First-principles data

Formula, Symmetry, Method, Result
Zr2N2Te, P63/mmc, HSEsol, DOS within ~0.4 eV of E_F 0.065 states/eV per atom
trigonal Hf2S3Se, "P-3m1, No. 164", optB86b-vdW, calculated smallest direct gap 0.837 eV